Calculated properties

Within r2SCAN+rVV10, OH adsorbed on Si(111), with one OH on each top Si atom (adsorbed as the whole molecule, 0.87 per square nanometre) (remark: an idealized termination; a bond of the surface opens) is found to have a deformation energy of the surface of 2.73 eV, a deformation energy of the adsorbate of 0.00 eV, an interaction energy of the deformed adsorbate and surface of -5.45 eV, a nonlocal dispersion term of the adsorption energy of -0.12 eV, a zero-point energy change on adsorption of 0.16 eV and a highest harmonic wavenumber of the adsorbate of 3446 cm-1.

Within r2SCAN+rVV10, Hf(NEtMe)4 adsorbed on bare Al(111) (adsorbed as the whole molecule, 0.69 per square nanometre) is found to have a deformation energy of the surface of 0.60 eV, a deformation energy of the adsorbate of 3.13 eV, an interaction energy of the deformed adsorbate and surface of -5.23 eV and a nonlocal dispersion term of the adsorption energy of -0.98 eV.

Within r2SCAN+rVV10, N₂O adsorption on chlorinated monoclinic HfO₂(1̄11) bearing 2.3 μ1-Cl and 6.9 μ2-Cl per nm² (adsorbed as the whole molecule, 0.76 per square nanometre) is found to have a deformation energy of the surface of 0.00 eV, a deformation energy of the adsorbate of 0.00 eV, an interaction energy of the deformed adsorbate and surface of -0.23 eV, a nonlocal dispersion term of the adsorption energy of -0.13 eV, a zero-point energy change on adsorption of 0.02 eV and a highest harmonic wavenumber of the adsorbate of 2344 cm-1.

Within r2SCAN+rVV10, GaN(0001) with three Cl for every four top Ga atoms and adsorbed SiH₂Cl₂ (adsorbed as the whole molecule, 0.95 per square nanometre) (remark: the slab has an unscreened polarization field) is found to have a deformation energy of the surface of 0.00 eV, a deformation energy of the adsorbate of 0.00 eV, an interaction energy of the deformed adsorbate and surface of -0.29 eV, a nonlocal dispersion term of the adsorption energy of -0.21 eV, a zero-point energy change on adsorption of 0.01 eV and a highest harmonic wavenumber of the adsorbate of 2280 cm-1.

Within r2SCAN+rVV10, Ru(EtCp)2 adsorbed on bare In0.5Ga0.5As(110) (coverage 0.51 per nm², intact) (remark: the alloy is an ordered stand-in) is found to have a deformation energy of the surface of 0.07 eV, a deformation energy of the adsorbate of 0.03 eV, an interaction energy of the deformed adsorbate and surface of -1.11 eV and a nonlocal dispersion term of the adsorption energy of -0.58 eV.

Within r2SCAN+rVV10, CoCp(CO)2 adsorbed on fluorinated bixbyite In2O3(111), with 3.4 bridging F per nm² (adsorbed as the whole molecule, 0.56 per square nanometre) is found to have a deformation energy of the surface of 0.15 eV, a deformation energy of the adsorbate of 0.11 eV, an interaction energy of the deformed adsorbate and surface of -1.47 eV and a nonlocal dispersion term of the adsorption energy of -0.57 eV.

GaMe3 adsorbed on bare 4H-SiC(11-20) (adsorbed as the whole molecule, 0.93 per square nanometre) was studied in r2SCAN+rVV10 (remark: partly dissociated, with a bond stretched by over 18%; at best metastable, as a reacted form is lower in r2SCAN+rVV10), where its deformation energy of the surface equals 1.41 eV, its deformation energy of the adsorbate equals 7.06 eV, its interaction energy of the deformed adsorbate and surface equals -11.10 eV and its nonlocal dispersion term of the adsorption energy equals -0.48 eV.

Within r2SCAN+rVV10, NiCp2 adsorbed on bare RuAl(110) (coverage 1.00 per nm², intact) (remark: partly dissociated, with a bond stretched by over 18%) is found to have a deformation energy of the surface of 0.48 eV, a deformation energy of the adsorbate of 5.06 eV and an interaction energy of the deformed adsorbate and surface of -9.00 eV.

Within r2SCAN+rVV10, Hf(NMe2)4 adsorbed on amorphous Si3N4 with 4.3 F and 4.3 NH per nm² (adsorbed as the whole molecule, 0.86 per square nanometre) (remark: one small patch, and a learned potential made the glass; the surface is metastable, as it has a lower form) is found to have a deformation energy of the surface of 1.47 eV, a deformation energy of the adsorbate of 1.20 eV, an interaction energy of the deformed adsorbate and surface of -4.02 eV and a nonlocal dispersion term of the adsorption energy of -0.82 eV.

pyridine adsorbed on chlorinated α-Al2O3(0001), with 5.1 terminal Cl and 5.1 bridging OH per nm² (adsorbed as the whole molecule, 0.73 per square nanometre) was studied in r2SCAN+rVV10 (remark: at best metastable, as a reacted form is lower in r2SCAN+rVV10), where its deformation energy of the surface equals 1.46 eV, its deformation energy of the adsorbate equals 0.04 eV, its interaction energy of the deformed adsorbate and surface equals -2.65 eV and its nonlocal dispersion term of the adsorption energy equals -0.44 eV.

Within r2SCAN+rVV10, Ta(NMe2)5 adsorbed on hydroxylated wurtzite ZnO(0001), with 5.6 bridging OH per nm² (adsorbed as the whole molecule, 0.92 per square nanometre) (remark: the slab has an unscreened polarization field; a bond of the surface opens) is found to have a deformation energy of the surface of 1.75 eV, a deformation energy of the adsorbate of 2.20 eV, an interaction energy of the deformed adsorbate and surface of -6.16 eV and a nonlocal dispersion term of the adsorption energy of -1.09 eV.

EtOH adsorbed on fluorinated MgO(111), with 13.1 bridging F per nm² (coverage 1.09 per nm², intact) was studied in r2SCAN+rVV10, where its deformation energy of the surface equals 0.02 eV, its deformation energy of the adsorbate equals 0.00 eV, its interaction energy of the deformed adsorbate and surface equals -0.28 eV and its nonlocal dispersion term of the adsorption energy equals -0.16 eV.

EtSH adsorbed on Cu(100), with half a layer of Cl in fourfold hollows (c(2×2)) (coverage 0.99 per nm², intact) was studied in r2SCAN+rVV10, where its deformation energy of the surface equals 0.00 eV, its deformation energy of the adsorbate equals 0.00 eV, its interaction energy of the deformed adsorbate and surface equals -0.31 eV and its nonlocal dispersion term of the adsorption energy equals -0.23 eV.

Within r2SCAN+rVV10, WCl₅ adsorbed on bare bixbyite-structured Y₂O₃(111) (adsorbed as the whole molecule, 0.52 per square nanometre) is found to have a deformation energy of the surface of 1.93 eV, a deformation energy of the adsorbate of 1.80 eV, an interaction energy of the deformed adsorbate and surface of -8.14 eV, a nonlocal dispersion term of the adsorption energy of -0.56 eV, a zero-point energy change on adsorption of 0.02 eV and a highest harmonic wavenumber of the adsorbate of 392 cm-1.

CF₄ adsorbed on Cl-terminated Ge(100)-(2×1) with one Cl per dimer atom (adsorbed as the whole molecule, 0.78 per square nanometre) was studied in r2SCAN+rVV10, where its deformation energy of the surface equals 0.00 eV, its deformation energy of the adsorbate equals 0.00 eV, its interaction energy of the deformed adsorbate and surface equals -0.15 eV, its nonlocal dispersion term of the adsorption energy equals -0.11 eV, its zero-point energy change on adsorption equals 0.01 eV and its highest harmonic wavenumber of the adsorbate equals 1240 cm-1.

Within r2SCAN+rVV10, PH₃ adsorbed on α-cristobalite SiO₂(101) with 4.9 Si-H per nm² (adsorbed as the whole molecule, 0.61 per square nanometre) is found to have a deformation energy of the surface of 0.00 eV, a deformation energy of the adsorbate of 0.00 eV, an interaction energy of the deformed adsorbate and surface of -0.18 eV, a nonlocal dispersion term of the adsorption energy of -0.11 eV, a zero-point energy change on adsorption of 0.03 eV and a highest harmonic wavenumber of the adsorbate of 2421 cm-1.